crystal, space group, system, theory, result
PdRuSbTe3, Pca21, (010) surface, r2SCAN, energy of adsorption of OH (r²SCAN meta-GGA) 0.23 eV; energy of adsorption of OOH (r²SCAN meta-GGA) 3.74 eV; adsorption energy of OH relative to that of OOH at the r²SCAN level -3.51 eV
CsCo3S4, P6/mmm, "(0001) surface, slab: large", r2SCAN, energy of adsorption of OH (r²SCAN meta-GGA) 0.56 eV; energy of adsorption of OOH (r²SCAN meta-GGA) 4.12 eV; adsorption energy of OH relative to that of OOH at the r²SCAN level -3.56 eV
Tl2Rh2O7 (111), Fd-3m, slab: large, r2SCAN, energy of adsorption of OH (r²SCAN meta-GGA) 0.45 eV; energy of adsorption of OOH (r²SCAN meta-GGA) 3.39 eV; adsorption energy of OH relative to that of OOH at the r²SCAN level -2.94 eV
RhAg12Au7Zn8 (0001), R3m, slab: large, r2SCAN, energy of adsorption of OH (r²SCAN meta-GGA) 0.69 eV; energy of adsorption of OOH (r²SCAN meta-GGA) 3.81 eV; adsorption energy of OH relative to that of OOH at the r²SCAN level -3.12 eV
CuAu6Al2 (11-21), P-62m, slab: large, r2SCAN, energy of adsorption of OH (r²SCAN meta-GGA) -0.91 eV; energy of adsorption of COOH (r²SCAN meta-GGA) -1.20 eV; adsorption energy of OH relative to that of COOH at the r²SCAN level 0.29 eV